## α-quartz germanium dioxide (No. 152), O-site C
HSE results
remark: this charge state isn't settled
distance between C and its nearest neighbor Ge in the -2 charge state: 1.82 Å
displacement of C from the lattice site in charge state -2: 0.28 Å